At the LDA level, Sn₅CuO₆ in P4mm shows a density of states within about 0.4 eV of the Fermi level of 0.146 states/eV per atom. According to PBEsol, Li4Ti2SiGeO10 in P-4m2 (+3.6% biaxial strain in the (001) plane) has a lattice constant a of 6.752 Å, a lattice constant c of 4.151 Å, a density of 3.371 g/cm³, a mean distance to the nearest neighbour of 1.784 Å, a shortest distance from Li to its first shell of neighbours of 2.041 Å and a longest distance from Li to its first shell of neighbours of 2.063 Å.